SiH2OC(CF3)(CHC(CF3)(O))_ad → hfac_ad + SiH2_ad at the iridium (111) surface, hfac: hexafluoroacetylacetonate
functional: harmonic transition-state theory on optB88-vdW//rev-vdW-DF2
remark: the same calculation in rev-vdW-DF2 missed its lab check on barriers; a pose with a barely broken bond is lower; further bonds break past the saddle
log10 of the forward rate constant in s⁻¹ (200 °C): 6.0
log10 of the forward rate constant in s⁻¹ (300 °C): 7.3
log10 of the forward rate constant in s⁻¹ (400 °C): 8.2

SiBr2Cl* decomposition to SiBrCl* + Br* on the Si termination of C49-TiSi2(021) in the a < c < b cell setting
functional: harmonic transition-state theory on RPBE//rev-vdW-DF2
log10 of the forward rate constant in s⁻¹ (200 °C): 7.1
log10 of the forward rate constant in s⁻¹ (300 °C): 8.1
log10 of the forward rate constant in s⁻¹ (400 °C): 8.8
log10 of the backward rate constant in s⁻¹ (300 °C, per site at unit coverages): 2.6

the reaction CH3Cl* → CH3* + Cl* on Al/Ir-terminated IrAl(110)
functional: harmonic transition-state theory on rev-vdW-DF2
remark: this method missed its lab check on barriers
log10 of the forward rate constant in s⁻¹ (200 °C): 4.7
log10 of the forward rate constant in s⁻¹ (300 °C): 6.3
log10 of the forward rate constant in s⁻¹ (400 °C): 7.5
log10 of the backward rate constant in s⁻¹ (300 °C, per site at unit coverages): -3.3
log10 of the reaction probability per collision from the gas (300 °C): -5.5

the reaction Ru(CH2CHCH2)(CH2CHCH)* → Ru(CH2CHCH2)* + CH2CHCH* on Ru(0001)
functional: harmonic transition-state theory on RPBE//rev-vdW-DF2
log10 of the forward rate constant in s⁻¹ (200 °C): 11.7
log10 of the forward rate constant in s⁻¹ (300 °C): 12.1
log10 of the forward rate constant in s⁻¹ (400 °C): 12.4
log10 of the backward rate constant in s⁻¹ (300 °C, per site at unit coverages): 8.9

Langmuir-Hinshelwood step hfac* + H2O* → Hhfac* + OH* on Rh(211), Hhfac: hexafluoroacetylacetone (enol), hfac: hexafluoroacetylacetonate
functional: harmonic transition-state theory on r2SCAN+rVV10//rev-vdW-DF2
remark: the same calculation in rev-vdW-DF2 missed its lab check on barriers; the slab's lower magnetic state isn't used
log10 of the forward rate constant in s⁻¹ (200 °C, per site at unit coverages): 7.8
log10 of the forward rate constant in s⁻¹ (300 °C, per site at unit coverages): 8.4
log10 of the forward rate constant in s⁻¹ (400 °C, per site at unit coverages): 8.8
log10 of the backward rate constant in s⁻¹ (300 °C, per site at unit coverages): 7.2

surface reaction Co(PF3)3_ads → Co(PF3)2_ads + PF3_ads at the Co/Si-terminated (100) surface of CoSi
functional: harmonic transition-state theory on RPBE//rev-vdW-DF2
remark: no saddle, as the path falls straight to the products
log10 of the forward rate constant in s⁻¹ (200 °C): 12.6
log10 of the forward rate constant in s⁻¹ (300 °C): 12.6
log10 of the forward rate constant in s⁻¹ (400 °C): 12.6

the reaction AlH(N(CH3)3)* → AlH* + N(CH3)3* on Al-terminated Al3Ti(110)
functional: harmonic transition-state theory on RPBE//rev-vdW-DF2
log10 of the forward rate constant in s⁻¹ (200 °C): 9.8
log10 of the forward rate constant in s⁻¹ (300 °C): 10.4
log10 of the forward rate constant in s⁻¹ (400 °C): 10.9
log10 of the backward rate constant in s⁻¹ (300 °C, per site at unit coverages): 9.7

reaction MoCpN* → Mo(Cp)* + N* on Mo/N-terminated β-Mo2N(001)
functional: harmonic transition-state theory on rev-vdW-DF2
remark: this method missed its lab check on barriers
log10 of the forward rate constant in s⁻¹ (200 °C): 7.0
log10 of the forward rate constant in s⁻¹ (300 °C): 8.1
log10 of the forward rate constant in s⁻¹ (400 °C): 8.9
log10 of the backward rate constant in s⁻¹ (300 °C, per site at unit coverages): 8.5

the reaction CH2C* → CH2* + C* on Al/Ni-terminated NiAl(110)
functional: harmonic transition-state theory on optB88-vdW//rev-vdW-DF2
remark: the same calculation in rev-vdW-DF2 missed its lab check on barriers
log10 of the forward rate constant in s⁻¹ (200 °C): -4.3
log10 of the forward rate constant in s⁻¹ (300 °C): -1.3
log10 of the forward rate constant in s⁻¹ (400 °C): 0.8
log10 of the backward rate constant in s⁻¹ (300 °C, per site at unit coverages): 5.3

the reaction CH3CH2C* → CH3CHC* + H* on Al-terminated θ-CuAl2(001)
functional: harmonic transition-state theory on optB88-vdW//rev-vdW-DF2
remark: the same calculation in rev-vdW-DF2 missed its lab check on barriers; the surface itself rearranges
log10 of the forward rate constant in s⁻¹ (200 °C): 2.7
log10 of the forward rate constant in s⁻¹ (300 °C): 4.5
log10 of the forward rate constant in s⁻¹ (400 °C): 5.8
log10 of the backward rate constant in s⁻¹ (300 °C, per site at unit coverages): 8.1

CH3CCH_ads → CH2CCH_ads + H_ads on silicon-terminated CoSi2(111)
functional: harmonic transition-state theory on optB88-vdW//rev-vdW-DF2
remark: the same calculation in rev-vdW-DF2 missed its lab check on barriers
log10 of the forward rate constant in s⁻¹ (200 °C): -1.3
log10 of the forward rate constant in s⁻¹ (300 °C): 1.1
log10 of the forward rate constant in s⁻¹ (400 °C): 2.9
log10 of the backward rate constant in s⁻¹ (300 °C, per site at unit coverages): 6.6
log10 of the reaction probability per collision from the gas (300 °C): 0.0

Mo(CH3)Cl3* + H* -> MoCl3* + CH4* on Mo (110)
functional: harmonic transition-state theory on RPBE//rev-vdW-DF2
remark: a bond is so stretched that an adsorbate may be little more than its pieces; probably too high; only an estimate, as no saddle converged; further bonds break past the saddle
log10 of the forward rate constant in s⁻¹ (200 °C, per site at unit coverages): -0.6
log10 of the forward rate constant in s⁻¹ (300 °C, per site at unit coverages): 2.0
log10 of the forward rate constant in s⁻¹ (400 °C, per site at unit coverages): 3.9

reaction Al(CH3CH(CH2)CH3)2(acac)* → Al(CH3CH(CH2)CH3)(acac)* + CH3CH(CH2)CH3* on Al-terminated RuAl(100), acac: acetylacetonate
functional: harmonic transition-state theory on RPBE//rev-vdW-DF2
log10 of the forward rate constant in s⁻¹ (200 °C): 2.2
log10 of the forward rate constant in s⁻¹ (300 °C): 4.0
log10 of the forward rate constant in s⁻¹ (400 °C): 5.3
log10 of the backward rate constant in s⁻¹ (300 °C, per site at unit coverages): 1.3
log10 of the reaction probability per collision from the gas (300 °C): -11.0

MoOCl2(ads) → MoCl2(ads) + O(ads) on hexagonal MoSi2(10-11) (Si termination)
functional: harmonic transition-state theory on rev-vdW-DF2
remark: this method missed its lab check on barriers
log10 of the forward rate constant in s⁻¹ (200 °C): 0.5
log10 of the forward rate constant in s⁻¹ (300 °C): 2.7
log10 of the forward rate constant in s⁻¹ (400 °C): 4.3

the reaction cyclo[C(CH2)CHCHCHCH]* → cyclo[C(CH)CHCHCHCH]* + H* on Si-terminated PtSi(011) (axes b < a < c)
functional: harmonic transition-state theory on r2SCAN+rVV10//rev-vdW-DF2
remark: the same calculation in rev-vdW-DF2 missed its lab check on barriers
log10 of the forward rate constant in s⁻¹ (200 °C): -7.5
log10 of the forward rate constant in s⁻¹ (300 °C): -3.8
log10 of the forward rate constant in s⁻¹ (400 °C): -1.2
log10 of the backward rate constant in s⁻¹ (300 °C, per site at unit coverages): -0.3
log10 of the reaction probability per collision from the gas (300 °C): 0.0

surface reaction NbCl2* + H* → NbCl* + HCl* on the Si-terminated NbSi2(10-12) surface
functional: harmonic transition-state theory on rev-vdW-DF2
remark: this method missed its lab check on barriers; the surface itself rearranges
log10 of the forward rate constant in s⁻¹ (200 °C, per site at unit coverages): -2.8
log10 of the forward rate constant in s⁻¹ (300 °C, per site at unit coverages): 0.2
log10 of the forward rate constant in s⁻¹ (400 °C, per site at unit coverages): 2.3

CCCCC* → CCC* + C2* on Si-terminated Mo3Si(110)
functional: harmonic transition-state theory on r2SCAN+rVV10//rev-vdW-DF2
remark: the same calculation in rev-vdW-DF2 missed its lab check on barriers; the barrier may be far too high, as the path may not begin at the reactant's lowest pose
log10 of the forward rate constant in s⁻¹ (200 °C): -3.1
log10 of the forward rate constant in s⁻¹ (300 °C): -0.2
log10 of the forward rate constant in s⁻¹ (400 °C): 1.8
log10 of the backward rate constant in s⁻¹ (300 °C, per site at unit coverages): 4.3

AlBrCl3_ad → AlBrCl2_ad + Cl_ad on Al-terminated γ-TiAl (110)
functional: harmonic transition-state theory on rev-vdW-DF2
remark: this method missed its lab check on barriers; DFT didn't follow the whole path
log10 of the forward rate constant in s⁻¹ (200 °C): 2.5
log10 of the forward rate constant in s⁻¹ (300 °C): 4.3
log10 of the forward rate constant in s⁻¹ (400 °C): 5.6
log10 of the backward rate constant in s⁻¹ (300 °C, per site at unit coverages): 1.5

HCN(ads) → CN(ads) + H(ads) on the Ni(111) surface
functional: harmonic transition-state theory on RPBE//rev-vdW-DF2
log10 of the forward rate constant in s⁻¹ (200 °C): 3.5
log10 of the forward rate constant in s⁻¹ (300 °C): 5.4
log10 of the forward rate constant in s⁻¹ (400 °C): 6.7
log10 of the backward rate constant in s⁻¹ (300 °C, per site at unit coverages): 5.2
log10 of the reaction probability per collision from the gas (300 °C): -4.4

decomposition of adsorbed SiBrCl to adsorbed SiBr and adsorbed Cl on silicon-terminated HfSi(210) (indexed with b < c < a)
functional: harmonic transition-state theory on optB88-vdW//rev-vdW-DF2
remark: the same calculation in rev-vdW-DF2 missed its lab check on barriers
log10 of the forward rate constant in s⁻¹ (200 °C): 12.1
log10 of the forward rate constant in s⁻¹ (300 °C): 12.2
log10 of the forward rate constant in s⁻¹ (400 °C): 12.3
log10 of the backward rate constant in s⁻¹ (300 °C, per site at unit coverages): 9.1

breakup of surface-bound TaNF3 into surface-bound TaF3 and N fragments on (10-11)-oriented, N-terminated epsilon-phase TaN
functional: harmonic transition-state theory on rev-vdW-DF2
remark: this method missed its lab check on barriers
log10 of the forward rate constant in s⁻¹ (200 °C): -29.0
log10 of the forward rate constant in s⁻¹ (300 °C): -21.7
log10 of the forward rate constant in s⁻¹ (400 °C): -16.5
log10 of the backward rate constant in s⁻¹ (300 °C, per site at unit coverages): -13.8

surface dissociation step HCHO* + * → HCO* + H* on Hf/N-terminated HfN(100)
functional: harmonic transition-state theory on r2SCAN+rVV10//rev-vdW-DF2
remark: the same calculation in rev-vdW-DF2 missed its lab check on barriers; the program warned about an electronic state
log10 of the forward rate constant in s⁻¹ (200 °C): 2.4
log10 of the forward rate constant in s⁻¹ (300 °C): 4.2
log10 of the forward rate constant in s⁻¹ (400 °C): 5.6
log10 of the backward rate constant in s⁻¹ (300 °C, per site at unit coverages): 8.0
log10 of the reaction probability per collision from the gas (300 °C): 0.0

reaction Rh(Me-amd)(CO)2* + H* → Rh(CO)2* + HMe-amd* on Al/Rh-terminated RhAl(110), HMe-amd: N,N'-dimethylacetamidine, Me-amd: N,N'-dimethylacetamidinate
functional: harmonic transition-state theory on rev-vdW-DF2
remark: this method missed its lab check on barriers; the saddle is only one stage's, and another may be higher; DFT didn't follow the whole path
log10 of the forward rate constant in s⁻¹ (200 °C, per site at unit coverages): 1.6
log10 of the forward rate constant in s⁻¹ (300 °C, per site at unit coverages): 3.7
log10 of the forward rate constant in s⁻¹ (400 °C, per site at unit coverages): 5.2
log10 of the backward rate constant in s⁻¹ (300 °C, per site at unit coverages): 3.9

SiH3Cl* → SiH2Cl* + H* on the Ni/Si-terminated NiSi(010) surface (lattice parameters b < a < c)
functional: harmonic transition-state theory on optB88-vdW//rev-vdW-DF2
remark: the same calculation in rev-vdW-DF2 missed its lab check on barriers
log10 of the forward rate constant in s⁻¹ (200 °C): 12.2
log10 of the forward rate constant in s⁻¹ (300 °C): 12.4
log10 of the forward rate constant in s⁻¹ (400 °C): 12.6
log10 of the backward rate constant in s⁻¹ (300 °C, per site at unit coverages): 7.2
log10 of the reaction probability per collision from the gas (300 °C): 0.0